a-SiO2 with a surface OH coverage of 4.1 per nm², reaction [C2HN3]H* + RuO4 → [C2HN3]ORuO2(OH)* at a full inhibitor layer of 1,2,4-triazole (bound by triazole + OH* → C2H2N3* + H2O; 3.4 per nm²), less one molecule per cell,, supercell area of 1.45 nm²; r2SCAN+rVV10 (remark: not checked against measurements; from a constrained structure, not a true saddle; one patch of a glass that a learned potential made; the slab has a lower form); ΔETS (vs. separated reactants) 0.55 eV; Ea from the adsorbed state 1.09 eV
amorphous Si3N4 film surface with NH2 and NH site densities of 4.3 and 4.3 nm⁻², respectively, reaction N-H* + MoO2Cl2 → N-MoO2Cl* + HCl at a full inhibitor layer of butylamine (bound by BuNH2 → C4H11N*; 1.7 per nm²), less one molecule per cell,, supercell area of 1.16 nm²; rev-vdW-DF2//r2SCAN+rVV10 (remark: not checked against measurements; from a constrained structure, not a true saddle; its edge-sharing tetrahedra may be unusually reactive; one patch of a glass that a learned potential made; the products lie above the transition state; the slab has a lower form); ΔETS (vs. separated reactants) -0.93 eV
bare Ru(0001), reaction [C6H17N2Si]* + HfCp(NMe2)3 → NMe2* + [C6H17N2Si]Hf(C5H5)(NMe2)2* (HfCp(NMe2)3 = (cyclopentadienyl)tris(dimethylamido)hafnium) at a full inhibitor layer of bis(dimethylamino)dimethylsilane (bound by SiMe2(NMe2)2 → SiC6H17N2* + ½ H2; 1.9 per nm²), 1.57 nm² cell; r2SCAN+rVV10 (remark: not checked against measurements; a structure isn't fully relaxed; from a constrained structure, not a true saddle); ΔETS (vs. separated reactants) 2.48 eV; Ea from the adsorbed state 3.28 eV